First-principles data

[r²SCAN] BaBiSb [C2/c]: cell volume per atom = 35 Å3/atom
[GGA-PBEsol] LaKO2 [P63/mmc], Ca-on-K substitution, 1 in 8: substitution energy = 0.3 eV
[HSE] Bi2InPd6, (10-10) surface slab, about 13 Å thick (on the ordered crystal's own axes), with Zn for the outermost Pd: calculated E_gap = 0.0 eV
[MACE-MPA-0 (machine-learned potential)] ordered Hf0.5Ti0.5Se2 [Imma]: compression modulus = 32 GPa